Calculated properties

[PET-OMat-S (machine-learned potential)] simple cubic germanium: elastic constant C11 = 175.2 GPa, elastic constant C12 = 30.40 GPa, elastic constant C44 = -2.37 GPa
[PBE] hafnium nitride (HfN) (space group No. 194) (remark: doubtful): mean Fermi velocity = 6.523 10⁵ m/s